non-crystalline SiBCN with 8 atom % H (represented by Si28B24N54C8H10), reaction B-N + H2 → B-H + H-N of one molecule with one B-N bond, at one 1.55 Å bond picked for a low transition state, with the attacked B bonded to 3 N, and the leaving N to 2 B and 1 Si at angles of 105° and 118° to the bond
functional: rev-vdW-DF2 on r²SCAN+rVV10 geometries
remark: barely checked against measurements; the glass is a bond-switching model; this glass's gap and easiest reactions may be those of defects; probably about 0.2 eV too low, to judge by coupled cluster on molecules
E(TS) − E(free molecule) − E(empty glass): 0.66 eV
activation energy relative to the molecule's lowest-energy state next to the bond: 0.84 eV

clean Ru(0001) surface, reaction HfCp(OMe)3 → Hf(C5H5)(OMe)2* + OMe* (HfCp(OMe)3 = (cyclopentadienyl)trimethoxohafnium) at a full inhibitor layer of acetic acid (bound by AcOH → C2H3O2* + ½ H2; 7.6 per nm²), less one molecule per cell,, 1.57 nm² cell
functional: rev-vdW-DF2//r²SCAN+rVV10
remark: not checked against measurements; an unconfirmed saddle; the inhibitors move aside, over an unknown barrier
apparent activation energy relative to the separated reactants: 1.44 eV
reaction barrier from the adsorbed state: 2.08 eV
change in transition-state energy due to the inhibitor (inhibited − uninhibited, most favorable site on each): 3.29 eV